Computed values

short-circuited TaN(111)/Pca2_1-Hf0.5Zr0.5O2(001)/TaN(111) heterostructure with each electrode terminated by its Ta plane, 8 cation planes thick, ordered alloy, rock-salt TaN strained to fit the film, abrupt single-domain model, polarization counted from cubic fluorite, with 1 O removed for each outermost cation at its top interface, polarized away from the top interface by RPBE on r2SCAN+rVV10 geometries (remark: not checked against measurements) => out-of-plane electric field E_film (negative if opposed to the polarization P) 1.9 MV/cm
(0001)-oriented wurtzite AlN between short-circuited titanium-terminated TiN(111) electrodes, 8 cation planes thick, rock-salt TiN strained to fit the film, abrupt single-domain model, with 1 N added for each outermost cation at its top interface, polarized away from the top interface by LDA on r2SCAN+rVV10 geometries (remark: not checked against measurements; an electrode reconstructed; includes any change in the interface's reconstruction) => excess-N formation energy E_f relative to the stoichiometric interface (μ_N from N2 at 0 K, uncorrected) -0.45 eV per N added
hydroxylated α-Al2O3(0001) surface (15.3 bridging OH nm⁻²), reaction O-AlMe(OiPr)* + O3 → O-AlMe(OCMe2-OOOH)* (oxidant's insertion; following O-H* + AlMe2(OiPr) → O-AlMe(OiPr)* + CH4; the grafted Al is bonded to one O and one OH of the surface), slab model with a 1.37 nm² lateral cell by r2SCAN+rVV10 => QTAIM (Bader) charge of the reacting C atom at the transition state 0.62 e, QTAIM (Bader) charge of the reacting H atom at the transition state 0.17 e
additional tungsten atom in the amorphous LaAlO3 matrix, mean over the most stable site of each cell by HSE06 on r2SCAN geometries (remark: not checked against measurements; a learned potential made the glass) => transition level (5+/6+) above E_v 2.37 eV, transition level (4+/5+) above E_v 2.59 eV, transition level (3+/4+) above E_v 3.22 eV, triple donor level (2+/3+) above E_v 3.49 eV, double donor level (+/2+) above E_v 3.90 eV, donor level (0/+) above E_v 3.95 eV
pristine rutile GeO2(110), etch step *GeF + HF(g) → *GeF-F + H (on 1 O) (HF splitting its H-F bond; once the site has reacted with 1 HF), simulation box with 1.07 nm² in-plane area by r2SCAN+rVV10 (remark: other bonds change too; sensitive to the slab's thickness) => change in outward dipole moment per cell from the initial surface to the transition state 0.06 e Å
reaction Ir(MeCp)(chd)* + O* → Ir(cyclo[C(CH2)CHCHCHCH])(chd)* + OH* on Ir(211) precovered with 7.7 O per nm², 1.82 nm² cell, chd: 1,3-cyclohexadiene by r2SCAN+rVV10//rev-vdW-DF2 (remark: the same calculation in rev-vdW-DF2 missed its lab check on clean surfaces' barriers; an adsorbate's ring lies on the surface, and has nearly left its metal; an adsorbed state may be short-lived; the barrier may be too low, as DFT didn't follow the whole path) => activation energy relative to the separately adsorbed reactants 0.74 eV
thermal ALD of TiSi from the precursor Ti(C6H6)2 with SiCl4 as second and H2 as third reactant on Si-terminated TiSi(210) (axes b < c < a), doses: 10 Pa for 2 s then 100 Pa for 10 s then 100 Pa for 10 s, with 5 s purges by a mean-field microkinetic model on r2SCAN+rVV10//rev-vdW-DF2 (worse than guessing on published processes) (remark: this model missed its lab check; the model has no sink for the precursor's carbon, so any that stays limits growth; some by-products' volatility is assumed; no growth of TiSi, with solid SiC favoured; that may be false, as this functional puts deposition too far uphill; not yet steady) => net per-cycle Si growth at 200 °C 0.028 atoms/nm², net per-cycle Ti growth at 200 °C 0.00 atoms/nm², net per-cycle Si growth at 300 °C 0.016 atoms/nm², net per-cycle Ti growth at 300 °C 0.00 atoms/nm²
Ta(NtBu)(NEt2)3 adsorbed on fluorinated rutile TiO2(110), with 5.2 terminal F and 5.2 bridging F per nm², coverage 0.65 per nm², intact by RPBE-D3//r2SCAN+rVV10 (remark: not checked against measurements; the gap nearly closes, so it's sensitive to the cell and method; depends on the slab's thickness; the surface is metastable, as it has a lower form) => binding energy to the surface (negative if bound) -1.91 eV
single Al adatom at an A-type step on Al(111) with Ti in every other edge site by transition-state theory on PBEsol (remark: the same calculation in r2SCAN+rVV10 missed its lab check on barriers; probably depends on the cell's size; the added element's arrangement is assumed) => k_terrace per path for hopping (T = 25 °C) 1.3e+08 s⁻¹, k_terrace per path for hopping (T = 100 °C) 1.1e+09 s⁻¹, k_terrace per path for hopping (T = 250 °C) 1.4e+10 s⁻¹, k_terrace per path for hopping (T = 400 °C) 5.7e+10 s⁻¹
amorphous In-Ga oxide (In:Ga = 3:1), O atom (bonded to 4 In; 3.94 Å from the defect) at interstitial H (charge -1; as H on metal; nearest metals In at 1.7 Å, In at 2.0 Å, In at 3.0 Å, In at 3.3 Å and In at 3.4 Å) by LAK on r2SCAN geometries (remark: such values missed their lab check; a learned potential made the glass; usually not the lowest form at this charge) => electric quadrupole coupling constant C_Q of the O-17 nucleus 2.20 MHz
gas-phase reaction NiCl2 + H2O2 → Ni(OOH)Cl + HCl by PW6B95-D3(BJ)//ωB97X-D3(BJ) (remark: the same calculation in ωB97M-V missed its lab check on transition metals' reaction enthalpies) => ΔH of reaction at 298 K 40.5 kJ mol⁻¹
slab model of the monoclinic ZrO2 (111) surface (P21/c, free-standing, 6 cation layers), Y-doped at the slab center, 2 Y on Zr sites and 1 oxygen vacancy per 49 Å², unpassivated by r2SCAN+rVV10 (remark: not checked against measurements; the k-mesh can miss a band edge) => IP (surface with the higher vacuum level) 7.11 eV, depth of the valence band maximum below the lower of the two surface vacuum levels 6.86 eV, higher-vacuum-level-side electron affinity 3.16 eV, electron affinity E_ea of the termination with the lower vacuum energy 2.91 eV, calculated energy band gap (counting any surface states) 3.95 eV
α-AlF3(01-12) with one added AlF3 unit, ligand transfer F* + CCl4 → Cl* + CFCl3, which hands Cl to the added Al atom (originally bonded to 5 F), 1.92 nm² cell by rev-vdW-DF2//r2SCAN+rVV10 (remark: r2SCAN+rVV10 missed its lab check on barriers; a higher saddle may lie on the way; the barrier may be largely the molecule's release from another site; the products lie above the transition state) => E_a from the adsorbed state 1.12 eV, saddle-point energy relative to the separated reactants 0.58 eV
hydrogen-terminated 4H-SiC(11-20) surface, neutral Ga atom on Si's site, simulation box cross-sectional area: 1.07 nm2 by RPBE//r2SCAN+rVV10 (remark: r2SCAN+rVV10 missed its lab check) => E(top layer) − E(layer 5), negative if segregation is favourable 0.13 eV, segregation energy from the fifth atomic layer to the second atomic layer (negative if favourable) 0.06 eV, third-layer segregation energy relative to the fifth layer, negative if favourable -0.01 eV, segregation energy from the fifth atomic layer to the fourth atomic layer (negative if favourable) 0.00 eV, segregation energy from the fifth atomic layer to the top atomic layer, with that site's H gone to the gas as ½ H2 (negative if favourable) -1.00 eV
a regular Si-N bond near the interface of Si3N4 on Si(001), 1.8 Å into the amorphous Si3N4 from interface 1, total charge 0, reaction: among the atoms of Si-N + H2, a step that breaks H-H and forms Si-H, Si-H and N-H by DFT (r2SCAN) (remark: one path at one site in one model; a more direct path may be much lower; not checked against measurements) => forward activation energy 1.66 eV, barrier height for the reverse reaction 0.57 eV
α-cristobalite SiO2(101) with 4.9 single silanols per nm², reaction O-BCl2* + H2O2 → O-BCl(OOH)* + HCl (co-reactant's ligand exchange; following O-H* + BCl3 → O-BCl2* + HCl; the grafted B is bonded to one O of the surface), 1.63 nm² cell by transition-state theory on HSE06-D3(BJ)//r2SCAN+rVV10 with a CCSD(T) cluster correction (remark: r2SCAN+rVV10 missed its lab check on barriers) => log_10 r for barrier crossing from the gas phase (r in s⁻¹ per unoccupied site, p = 1 Torr, T = 100 °C) 3.6, log_10 r for barrier crossing from the gas phase (r in s⁻¹ per unoccupied site, p = 1 Torr, T = 200 °C) 2.7, log_10 r for barrier crossing from the gas phase (r in s⁻¹ per unoccupied site, p = 1 Torr, T = 300 °C) 2.1, log_10 r for barrier crossing from the gas phase (r in s⁻¹ per unoccupied site, p = 1 Torr, T = 400 °C) 1.8, log10 of the first-order rate constant in s⁻¹ for barrier crossing from the adsorbed state at 100 °C 6.8, log10 of the first-order rate constant in s⁻¹ for barrier crossing from the adsorbed state at 200 °C 8.0
dissociation of adsorbed HCOOH into adsorbed COOH and H on F-precovered Ru(0001) (11.8 F atoms per nm²), slab area 1.02 × 10⁻¹⁴ cm² per cell by harmonic transition-state theory on r2SCAN+rVV10//rev-vdW-DF2 (remark: the same calculation in rev-vdW-DF2 missed its lab check on clean surfaces' barriers) => lg(k_fwd/s⁻¹) at 200 °C -2.2, lg(k_fwd/s⁻¹) at 300 °C 0.2, lg(k_fwd/s⁻¹) at 400 °C 2.0, log10 of the reverse rate constant in s⁻¹ at 300 °C, per site at unit coverages 10.4
gas-phase dissociation Sc(NH2)(NEtMe)2 → Sc(NH2)(NEtMe) + NEtMe by PBE0-D3(BJ)//ωB97X-D3(BJ) (remark: not checked against measurements) => bond dissociation energy at 0 K 3.56 eV
hydrogen-covered 2×1 silicon (001) surface, band of the bend of GeH bonded to Ge and two Si (4 modes per cell) at the reacting site before the step BH3(g) + H* → BH2* + H2(g) (at a surface Ge atom next to Ge), computational cell 2.4 nm² in area by DFT-PBEsol (remark: not checked against measurements) => out-of-plane IR intensity per cell 0.1 km/mol
a-InGaZnO (In:Ga:Zn = 2:1:1), O atom (bonded to 3 In and 1 Zn; 3.95 Å from the defect) at an O vacancy holding two H (charge 0; as two H on metals; the missing O was bonded to 1 In, 2 Ga and 1 Zn; nearest metals Ga at 1.7 Å, Zn at 1.8 Å, In at 2.2 Å, Ga at 3.1 Å and In at 3.7 Å) by HSE06 on r2SCAN geometries (remark: such values missed their lab check; a learned potential made the glass) => electric quadrupole coupling constant C_Q of the O-17 nucleus 2.76 MHz
amorphous In-Ga-O with In:Ga = 2:1, O atom (bonded to 1 In and 2 Ga; to 2 In and 2 Ga without the defect; 1.74 Å from the defect) at interstitial H (charge -1; as a hydroxyl; nearest metals In at 2.4 Å, Ga at 2.4 Å, In at 2.6 Å, In at 2.6 Å and In at 3.1 Å) by DFT (r2SCAN) (remark: not checked against measurements; a learned potential made the glass; metals trap two of the electrons, and in HSE06 such forms are almost never as stable as charge +1; includes a lasting rearrangement of the glass; without the cell's charged background, about 0.2 eV higher per unit of positive charge; with the core hole its sign may differ) => initial-state ΔBE(O 1s) vs. the O mean in the defect-free film 0.38 eV, initial-state O 1s core-level shift (CLS) from the same atom's binding energy in the pristine structure -0.03 eV
Ruddlesden-Popper phase Sr4Ti3O10 with 1 Ba substituted for Sr in a cell of 2 formula units, stress-free, space group Amm2, the ideal Ruddlesden-Popper cell's axes a ≤ b by DFT-PBEsol (remark: not checked against measurements) => cell length a 3.903 Å, cell length b 3.903 Å, c lattice parameter 28.071 Å, V per formula unit 213.78 Å^3, mean angle subtended at a shared anion by adjacent octahedral cations 178.7 °
amino-functionalized (001) facet of monoclinic-phase HfO2, carrying 3.8 NH2 bridges and 3.8 OH bridges per nm², reacted O3 (split into HO2 (with H from the slab, on Hf) and H2NO (with NH2 from the slab, with no bond to the surface)), θ = 0.95 nm⁻² by r2SCAN on r2SCAN+rVV10 geometries (remark: the surface is metastable, as it has a lower form; other products may be lower) => change in vacuum level on adsorption (after minus before) 0.40 eV
reactant complex of the gas-phase protolysis Ta((CH3)3CN)(N(CH3)2)3 + HCOOH → Ta((CH3)3CN)(N(CH3)2)2(HCOO) + HN(CH3)2, calculated as a singlet by ωB97X-D3(BJ) => H-N bond distance (bond that forms during the reaction) 1.62 Å, Mayer bond order (MBO) of the H–N bond created during the reaction 0.18
amorphous In-Ga-Zn oxide (In:Ga:Zn = 5:1:3), Zn atom (neighbours O at 1.90, 1.97 and 1.99 Å; H at 1.66 Å; nearest metal Zn at 2.63 Å; 1.66 Å from the defect) at an O vacancy holding one H (charge +1; as H on metal; the missing O was bonded to 2 In and 2 Zn; nearest metals Zn at 1.8 Å, In at 2.2 Å, In at 2.2 Å, Zn at 2.9 Å and Zn at 3.5 Å) by LAK ΔSCF on r2SCAN geometries (remark: not checked against measurements; a learned potential made the glass; without the cell's charged background, about 0.2 eV higher per unit of positive charge) => Zn 2p core-level shift (CLS) from the mean Zn binding energy in the pristine film 0.38 eV
gas-phase reaction Ru(cyclo[CHCHCHCHN])(EtCp) + Si(NH2)4 → Ru(cyclo[CHCHCHCHN])(NHSi(NH2)3) + EtCpH, second reactant: a molecular model of an amino group; surface modeled: silicon nitride; EtCpH: 1-ethylcyclopentadiene by ωB97X-D3(BJ) (remark: the new group bends back onto the metal, which a surface may not allow) => reaction entropy change ΔS at 298 K and a pressure of 1 bar 28.8 J/(mol K), change in zero-point energy on reaction -2.8 kJ mol⁻¹
a-InGaZnO4 (6.9 OH/nm²), loss peak (mostly the O-H stretch of hydrogen-bonded OH bonded to Ga and In) in the infrared difference spectrum (after less before, reacting groups only, field normal to the surface, 20 cm-1 line width) of the step O-AlCl2* + H2O → O-AlCl(OH)* + HCl (earlier: AlCl3 monomer binds at O-H and loses Cl as HCl), computational cell 1.2 nm² in area by r2SCAN+rVV10 (remark: not checked against measurements; one small patch, and a learned potential made the glass; noisy force constants; the product may have lower forms) => IR intensity loss per cell (equivalent single line of the same peak height) 15 km/mol
cubic Y2O3 [Ia-3], Sb on Y's site, charge +1, spin 1/2, on the Y site with 6 O at a mean 2.28 Å, about C3 symmetry, nucleus: Y with 6 O at 2.27 to 2.31 Å, 5.3 Å from the atom with the most spin, mean of 3 alike by hybrid DFT (HSE06) (remark: this charge is never the stable one) => spin-up minus spin-down electron count in the atom's Voronoi cell 0.001 electrons
cubic Cu [Fm-3m], hafnium atoms randomly occupying copper lattice sites, 12.0 for every 100 atomic sites of the perfect crystal by LDA on PBEsol geometries => DOS at E_F 0.41 states/(eV atom)
product complex of the gas-phase ligand exchange MoO2(acac)2 + Zn(C2H5)2 → MoO2(C2H5)(acac) + Zn(C2H5)(acac), singlet; acac: acetylacetonate by ωB97X-D3(BJ) => Mo–O separation for the bond that undergoes scission in the reaction 2.53 Å, Mayer bond index of the Mo-O bond that the reaction cleaves 0.16, Zn–C separation for the bond that undergoes scission in the reaction 4.11 Å, Mayer bond index of the Zn-C bond that the reaction cleaves 0.00, Mo-C bond distance (bond that forms during the reaction) 2.14 Å, Mayer bond order (MBO) of the Mo–C bond created during the reaction 1.08
amorphous In2O3 (a-In2O3), In atom (bonded to 6 O; to 5 O without the defect; 2.61 Å from the defect) at an O vacancy holding two H (charge +2; as one H on metal and a hydroxyl; the missing O was bonded to 4 In; nearest metals In at 2.1 Å, In at 2.1 Å, In at 2.4 Å, In at 2.6 Å and In at 3.5 Å) by DFT (r2SCAN) (remark: such values missed their lab check, which had only other elements; a learned potential made the glass) => C_Q (e²qQ/h) of ¹¹⁵In -286 MHz, η (EFG) 0.30
O_2Ge≡Si• center near the SiO2/Ge(001) interface, 1.1 Å into the amorphous SiO2 from interface 2, total charge +1, reaction: Si-H → bare Si + H in a nearby bond by DFT (r2SCAN) (remark: one path at one site in one model; a route with other bond changes is lower; more than one step, with one saddle converged; only H's modes are counted, with one too many at the saddle; the same calculation in HSE06 missed its lab check) => vibrational zero-point term in the forward activation barrier for ¹H -0.068 eV, zero-point energy contribution to the forward reaction barrier for deuterium -0.048 eV, ΔZPE of the reverse barrier with hydrogen -0.007 eV, change in reverse barrier height due to zero-point energy, D case -0.005 eV, ZPE correction to ΔE_rxn with ordinary hydrogen (protium) -0.061 eV, ΔZPE of reaction for D -0.043 eV